Compound; Space group; Method; Result
BaV2SiO8; C2/m, no. 12; r²SCAN shifted to the HSE06 gap; "RI (long-wavelength limit) 1.94; electronic contribution to the dielectric constant 3.77; index of refraction at 589 nm 1.99; birefringence in the long-wavelength limit 0.065; birefringence at 589 nm 0.068; reciprocal dispersive power 26"
C6H16I2N2Pd; C2/c, no. 15; r²SCAN+rVV10 shifted to the HSE06 gap; "RI (long-wavelength limit) 1.89; electronic contribution to the dielectric constant 3.59; index of refraction at 589 nm 1.99; birefringence in the long-wavelength limit 0.250; birefringence at 589 nm 0.361; optical absorption edge at 1 μm⁻¹ (direct transitions only) 2.83 eV"
BaCu2GeSe4; P3121; r²SCAN+rVV10 shifted to the HSE06 gap; "RI (long-wavelength limit) 2.78; electronic contribution to the dielectric constant 7.72; index of refraction at 589 nm 3.27; birefringence in the long-wavelength limit 0.018; birefringence at 589 nm 0.009; optical absorption edge at 1 μm⁻¹ (direct transitions only) 1.71 eV"
Cs4CaCd3Cl12; Im-3m, no. 229; r²SCAN+rVV10 shifted to the HSE06 gap; "RI (long-wavelength limit) 1.76; electronic contribution to the dielectric constant 3.09; index of refraction at 589 nm 1.79; reciprocal dispersive power 37; optical absorption edge at 1 μm⁻¹ (direct transitions only) 4.69 eV; theoretical absorption onset relative to the band gap 0.59 eV"